First-principles data

When a neutral N-site vacancy (V_{N}) in ordered Hf0.75Zr0.25N (No. 194) (N-rich) is calculated with r²SCAN, the formation energy is 3.53 eV.